Simulation summary

Mn4FeCo2Pt (P4/nmm) / r²SCAN / magnetization M 0.00 μ_B/atom
Cr(SO4)F (C2/c) / PBE / magnetization M 0.00 μ_B/atom
cesium manganese fluoride Cs₈Mn₃F₁₆ (P4/mmm) / r²SCAN+U (remark: the magnetic order is undecided) / magnetization M 0.48 μ_B/atom
ScZr₂CS₂ (R3̄m) / r²SCAN / magnetization M 0.00 μ_B/atom
SiO2 (I-42d) / r²SCAN0 / magnetization M 0.00 μ_B/atom
CaBePN₃ (Cc) / r²SCAN / magnetization M 0.00 μ_B/atom
cesium thallium indium fluoride Cs₂TlInF₆ (Fm3̄m) / PBE0 / magnetization M 0.00 μ_B/atom
chromium vanadium oxide CrV₄O₆ (P1) / HSE06 / magnetization M 0.00 μ_B/atom
AgIn2PSe2 (I-4m2) / r²SCAN / magnetization M 0.00 μ_B/atom
CaZrGeO5 (P-1) / r²SCAN / magnetization M 0.00 μ_B/atom
Ca₂Cu₁₅Ag₂ intermetallic (R3̄m) / r²SCAN / magnetization M 0.00 μ_B/atom
KHgBi intermetallic (P6̄m2) / r²SCAN+rVV10 / magnetization M 0.00 μ_B/atom
titanium rhodium hydride Ti₂RhH₂ (I4/mmm) / r²SCAN+D3 / magnetization M 0.12 μ_B/atom
Rb2AgTaSe4 (Fddd) / r²SCAN+rVV10 / magnetization M 0.00 μ_B/atom
Ti2CoH8 (I4/mmm) / r²SCAN / magnetization M 0.00 μ_B/atom
CsFe3O4 (P-42c) / r²SCAN+U / magnetization M 0.38 μ_B/atom